Simulation summary

PBEsol run on tetragonal BaAu2O2 (I4_1/amd) finished: bulk modulus K = 70 GPa
LDA run on cubic SrMgIn2 (Fm-3m) finished: bulk modulus K = 41 GPa
PET-OMat-S (machine-learned potential) run on Sc2TiN2 (Immm) finished: bulk modulus K = 153 GPa
PBEsol run on orthorhombic BaMn2PbGe (Cmcm) (remark: not the ground state) finished: bulk modulus K = 44 GPa
PBEsol run on Ba3OS2 (P-3m1) finished: bulk modulus K = 52 GPa
MACE-MPA-0 (machine-learned potential) run on cubic ScPdCdZn (F-43m) finished: bulk modulus K = 83 GPa
PBEsol run on monoclinic NiCu2Ag (P2/m) finished: bulk modulus K = 165 GPa
PET-OMAD-S+D3(BJ) (machine-learned potential) run on hexagonal KBeSb (P6_3/mmc) finished: bulk modulus K = 43 GPa